DFT results

[r2SCAN+rVV10] BaO9Pb2Sn3 (P4/mmm, No. 123), uniaxially strained by +3% along [110]: electron effective mass = 0.24 electron masses
[PBE+D3(BJ)] CdCl2 (cadmium(II) chloride), 2D slab: electron effective mass = 0.47 electron masses
[PBEsol] IKMgNiO6 (P312, No. 149), +3.6% biaxial strain parallel to (0001), zero out-of-plane strain: electron effective mass = 0.72 electron masses
[PBE+D3(BJ)] ordered W0.75Mo0.25S2 (Imm2, No. 44), uniaxially strained by -1% along [100] (remark: doubtful): electron effective mass = 0.53 electron masses